We ran r2SCAN+rVV10 on TiN(100) [Fm-3m] deposited on VIr₃(100) [Pm-3m] and found that its work of separation per unit area is 3.20 J m-2, its shortest distance across the interface is 2.03 Å and its Φ(TiN) − Φ(VIr₃) is -2.43 eV.

When Si(110) [Fd-3m] deposited on SnNb₂O₆(100) [C2/c] is calculated with r2SCAN+rVV10, the work of separation per unit area is 0.747 J m-2, the shortest distance across the interface is 2.70 Å and the dipole potential step across the interface is 0.141 eV.

We ran r2SCAN+rVV10 on SrRuO₃(010) [Pnma] deposited on Pt(100) [Fm-3m] and found that its work of separation per unit area is 2.51 J m-2, its shortest distance across the interface is 2.01 Å and its Φ(SrRuO₃) − Φ(Pt) is -1.03 eV.

When Ni(001) in contact with YAlO₃(100) (orthorhombic perovskite structure) is calculated with r2SCAN+rVV10 (remark: this method failed a lab check: a work of adhesion's change between two substrates), the interface separation energy is 1.84 J m-2, the adhesion energy Wad (capped at twice the metal's surface energy) is 1.84 J m-2 and the Young–Dupré contact angle is 112 deg.

We ran r2SCAN+rVV10 on Fe(110) [Im-3m] deposited on CaSnO₃(001) [Pnma], coincidence cell 2 (remark: this method failed a lab check: work of separation) and found that its work of separation per unit area is 2.61 J m-2.

When an Al₂O₃ gate dielectric on GaN is calculated with r2SCAN (remark: a learned potential made the glass), the gate dielectric density is 2.84 g cm⁻³ and the gate dielectric optical permittivity ε_opt is 2.61.

We ran HSE06 + spin-orbit coupling on In₀.₁₂₅Al₀.₅Ga₀.₃₇₅N/AlₓGa₁₋ₓN (x = 0.375) on a (0001) GaN substrate and found that its conduction-band edge of Al₀.₃₇₅Ga₀.₆₂₅N above that of In₀.₁₂₅Al₀.₅Ga₀.₃₇₅N is 0.251 eV, its calculated band gap of In₀.₁₂₅Al₀.₅Ga₀.₃₇₅N is 3.51 eV and its calculated band gap of Al₀.₃₇₅Ga₀.₆₂₅N is 3.88 eV.

We ran r2SCAN+rVV10 on Fm-3m TaC(100) on F-43m ZnS(110) (remark: this method failed a lab check: work of separation) and found that its work of separation per unit area is 0.719 J m-2.

When Os(10-11) [P6₃/mmc] deposited on 6H SiC(10-10) is calculated with r2SCAN+rVV10 (remark: this method failed a lab check: work of separation), the work of separation per unit area is 4.22 J m-2.

We ran r2SCAN+rVV10 on ScAl7O12 [R-3] (partner: Ni(111)) and found that its Wad on Ni(111) (r²SCAN+rVV10) is 1.53 J m-2 and its ratio of work of adhesion to work of cohesion for the interface with Ni(111) (DFT, r2SCAN+rVV10) is 0.31.

We ran r2SCAN+rVV10 on Te₂SeO₇ [Pmn2₁] and found that its shear modulus is 20 GPa and its Young modulus is 51 GPa.

When P-31m Ta2N(0001) on P63/mmc BN(0001) is calculated with r2SCAN+rVV10 with HSE06 band edges (remark: this method failed a lab check: a barrier's change between two metals on one substrate), the Schottky barrier Φn is 2.61 eV and the Schottky barrier Φp is 2.90 eV.

When the LiF(100) [Fm-3m]/AlGaAs₂(001) [P-4m2] [zincblende (100)] heterojunction is calculated with r2SCAN+rVV10 with HSE06 band edges, the valence-band edge of LiF above that of AlGaAs₂ is -5.68 eV and the conduction-band edge of LiF above that of AlGaAs₂ is 4.42 eV.

When a Si₀.₇Al₀.₃O₁.₈₅ gate dielectric on GaN is calculated with dielectric-dependent PBE0 (remark: a learned potential made the glass), the calculated dielectric film band gap (Eg) is 8.94 eV.

When In₃ClF₂ [P2₁3] is calculated with an estimate of the branch point (r2SCAN), the EBP − E_VBM is 0.18 eV.

We ran r2SCAN+rVV10 on TiN(001) in contact with ZnO(10−10) (wurtzite structure) (remark: this method failed a lab check: a work of adhesion's change between two substrates) and found that its interface separation energy is 1.33 J m-2, its adhesion energy Wad (capped at twice the metal's surface energy) is 1.33 J m-2 and its Young–Dupré contact angle is 105 deg.